Simulation summary

SCAN+rVV10 predicts that UAgSi (space group P6_3/mmc) has a N(E) within ~0.2 eV of EF of 0.957 states/eV per atom, a spin polarization ratio near the Fermi energy of 50.98 % and a largest local magnetic moment (spin contribution) of 2.818 μ_B.
PBEsol predicts that La2Pt3Hg3 (space group Amm2) has a N(E) within ~0.2 eV of EF of 0.535 states/eV per atom.
OFR2 predicts that ZrAgPb (space group I4/mmm) has a N(E) within ~0.2 eV of EF of 0.349 states/eV per atom.
PBEsol predicts that NbAg3Zn2 (space group P4/mmm) has a N(E) within ~0.2 eV of EF of 0.409 states/eV per atom.
PBEsol predicts that PuGe (space group Pnma) (+1% (100) biaxial strain) has a N(E) within ~0.2 eV of EF of 3.008 states/eV per atom, a spin polarization ratio near the Fermi energy of 87.63 %, a largest local magnetic moment (spin contribution) of 5.025 μ_B, an E(ε) − E(0) of 1.412 meV/atom and an average in-plane stress (tensile positive) of 0.824 GPa.
BLYP predicts that Co4PtPd2Ni3 (space group P4mm) has a N(E) within ~0.2 eV of EF of 1.306 states/eV per atom, a spin polarization ratio near the Fermi energy of -72.19 % and a largest local magnetic moment (spin contribution) of 1.774 μ_B.
PBEsol predicts that YCo3Ni2 (space group P6/mmm) (↑↑↓ spin order) has a N(E) within ~0.2 eV of EF of 1.740 states/eV per atom and a largest local magnetic moment (spin contribution) of 0.313 μ_B.
WC predicts that PtCu5 (space group Cmmm) (at 5 GPa) has a N(E) within ~0.2 eV of EF of 0.304 states/eV per atom.
PBEsol predicts that Hf3Ta3Si4 (space group Amm2) (uniaxial [100] strain of +1%) has a N(E) within ~0.2 eV of EF of 0.306 states/eV per atom, an E(ε) − E(0) of 0.902 meV/atom and a uniaxial stress (+ tensile, − compressive) of 1.939 GPa.
r2SCAN predicts that LaRu2Ge (space group Cmcm) has a N(E) within ~0.2 eV of EF of 0.611 states/eV per atom.
PBEsol predicts that chromium trifluoride (space group Pm-3m) has a N(E) within ~0.2 eV of EF of 0.633 states/eV per atom, a mean Fermi velocity ⟨vF⟩ of 2.253 10⁵ m/s, a spin polarization ratio near the Fermi energy of 99.85 % and a largest local magnetic moment (spin contribution) of 2.925 μ_B. Measurements on CrF3 (rhombohedral VF3 type, R-3c) find an ordered moment of 3 μB (for Cr, neutron diffraction).
r2SCAN gives Na2TcF6 (space group P-3m1) (remark: doubtful: the average over energy may be far from the value at the Fermi level itself, and can even change the other way) a N(E) within ~0.2 eV of EF of 1.601 states/eV per atom.